Simulation summary

anatase-type TiO2 with a clean exposed (101) plane, ordered monolayer of the thiol C4H10S (R-SH → RS* + H*, R = butyl, H* on a surface anion), Γ = 3.45 molecules nm⁻², 2/cell | rev-vdW-DF2 (remark: this kind of calculation missed its lab check; such tilts were far too large; protons moved, so the layer isn't quite the equation's product) | average chain tilt angle with respect to the surface normal 56 °
bare (111) surface of Cu2O, ordered monolayer of the phosphonic acid C12H11O3P (R-PO(OH)2 → RPO3H* + H*, R = biphenyl-4-yl, H* on a surface anion), Γ = 4.84 molecules nm⁻², 3/cell | rev-vdW-DF2 (remark: this kind of calculation missed its lab check; such tilts were far too large; a non-stoichiometric surface may be more stable; not every molecule is bonded to the surface; protons moved, so the layer isn't quite the equation's product; includes a rearrangement of the surface) | average chain tilt angle with respect to the surface normal 15.3 °
hydrogen-terminated silicon (100) 2×1 surface with one hydrogen atom on every dimer atom, ordered monolayer of the alkyne C12H5F17 (Si-H* + R-C≡CH → Si-CH=CHR*, R = 1H,1H,2H,2H-perfluorodecyl), Γ = 3.38 molecules nm⁻², 2/cell | rev-vdW-DF2 (remark: this kind of calculation missed its lab check; such tilts were far too large) | average chain tilt angle with respect to the surface normal 35.5 °
Al2O3(0001) (α phase, clean surface), ordered monolayer of the carboxylic acid C12H24O3 (R-COOH → RCOO* + H*, R = 11-hydroxyundecyl, H* on a surface anion), Γ = 3.41 molecules nm⁻², 2/cell | rev-vdW-DF2 (remark: this kind of calculation missed its lab check; such tilts were far too large) | average chain tilt angle with respect to the surface normal 53 °
bare wurtzite ZnO(10-10), ordered monolayer of the phosphonic acid C7H9O3P (R-PO(OH)2 → RPO3H* + H*, R = benzyl, H* on a surface anion), 3.98 molecules per nm², 2 per cell | rev-vdW-DF2 (remark: this kind of calculation missed its lab check; such tilts were far too large; protons moved, so the layer isn't quite the equation's product) | average chain tilt angle with respect to the surface normal 48 °
unmodified molybdenum (110), ordered monolayer of the phosphonic acid C6H7O3P (R-PO(OH)2 → RPO3H* + ½ H2, R = phenyl), Γ = 4.77 molecules nm⁻², 2/cell | rev-vdW-DF2 (remark: this kind of calculation missed its lab check; such tilts were far too large) | average chain tilt angle with respect to the surface normal 4 °
unmodified silver (111), ordered monolayer of the thiol C6H6S (R-SH → RS* + ½ H2, R = phenyl), Γ = 3.97 molecules nm⁻², 2/cell | rev-vdW-DF2 (remark: this kind of calculation missed its lab check; without the metal adatoms that real thiolates bind; such tilts were far too large) | average chain tilt angle with respect to the surface normal 43.5 °
bare Cu(100), ordered monolayer of the amine C8H19N (R-NH2 → RNH2*, R = octyl), 5.26 molecules per nm², 2 per cell | rev-vdW-DF2 (remark: this kind of calculation missed its lab check; such tilts were far too large) | average chain tilt angle with respect to the surface normal 21 °
unmodified WO3(001) in the monoclinic phase, ordered monolayer of the thiol C10H5F17S (R-SH → RS* + H*, R = 1H,1H,2H,2H-perfluorodecyl, H* on a surface anion), Γ = 3.69 molecules nm⁻², 2/cell | rev-vdW-DF2 (remark: this kind of calculation missed its lab check; such tilts were far too large; protons moved, so the layer isn't quite the equation's product) | average chain tilt angle with respect to the surface normal 21 °
bare AlN(10-10), ordered monolayer of the thiol C18H38S (R-SH → RS* + H*, R = octadecyl, H* on a surface anion), 4.32 molecules per nm², 2 per cell | rev-vdW-DF2 (remark: this kind of calculation missed its lab check; such tilts were far too large) | average chain tilt angle with respect to the surface normal 40 °
silanol-terminated alpha-quartz SiO2(0001) (9.7 OH nm⁻², all geminal), ordered monolayer of the aminosilane C14H16F17NSi (O-H* + R-SiMe2(NMe2) → O-SiMe2R* + HNMe2, R = 1H,1H,2H,2H-perfluorodecyl), Γ = 3.25 molecules nm⁻², 2/cell | rev-vdW-DF2 (remark: this kind of calculation missed its lab check; such tilts were far too large) | average chain tilt angle with respect to the surface normal 3 °
unmodified tungsten (110), ordered monolayer of the phosphonic acid C12H27O3P (R-PO(OH)2 → RPO3* + H2, R = dodecyl), Γ = 4.04 molecules nm⁻², 2/cell | rev-vdW-DF2 (remark: this kind of calculation missed its lab check; such tilts were far too large) | average chain tilt angle with respect to the surface normal 43.5 °